Computed values

Calculations on the (112̄0) surface plane of PtAg₃ (R3̄m) (slab thickness = 8.4 Å) with DFT (r2SCAN) yield a mean nearest-neighbor separation of 2.751 Å, a height difference between the highest and lowest nuclei in the film of 7.127 Å and a minimum distance between any two atoms of 2.590 Å.
With DFT (r2SCAN), we obtain for the (112̄0) surface plane of Hf₂ZrNbN₃ (R3m) (slab thickness = 7.9 Å) a mean nearest-neighbor separation of 2.114 Å, a height difference between the highest and lowest nuclei in the film of 6.597 Å and a minimum distance between any two atoms of 2.014 Å.
Calculations on the (112̄0) surface plane of KYO₂ (P6₃/mmc) (slab thickness = 5.1 Å) with hybrid DFT (HSE06) yield a mean nearest-neighbor separation of 2.259 Å, a height difference between the highest and lowest nuclei in the film of 4.634 Å and a minimum distance between any two atoms of 2.135 Å.
With DFT (r2SCAN), we obtain for the (101̄0) surface plane of Au₂SnSb (R3̄m) (slab thickness = 11.7 Å) a mean nearest-neighbor separation of 2.755 Å, a height difference between the highest and lowest nuclei in the film of 11.79 Å and a minimum distance between any two atoms of 2.656 Å.
With DFT (r2SCAN), we obtain for the (110) surface plane of WIr₂In (P4/mmm) (slab thickness = 4.0 Å) a mean nearest-neighbor separation of 2.613 Å, a height difference between the highest and lowest nuclei in the film of 2.539 Å and a minimum distance between any two atoms of 2.519 Å.
Calculations on a freestanding sheet of CaI₂ (R3̄m) (1-layer) with HSE06+D3 yield a mean nearest-neighbor separation of 3.148 Å, a geometric thickness (center to center of the outermost atoms) of 3.527 Å and a lattice parameter a of 4.517 Å.
With DFT (PBEsol), we obtain for the (100) surface plane of Gd₂Te₃ (Pnma) (slab thickness = 11.9 Å) a mean nearest-neighbor separation of 3.039 Å, a height difference between the highest and lowest nuclei in the film of 11.19 Å and a minimum distance between any two atoms of 2.972 Å.
Calculations on the (101) surface plane of VCr₂Mn₃ (P4/mmm) (slab thickness = 8.0 Å) with DFT (r2SCAN) yield a mean nearest-neighbor separation of 2.295 Å, a height difference between the highest and lowest nuclei in the film of 6.897 Å and a minimum distance between any two atoms of 2.136 Å.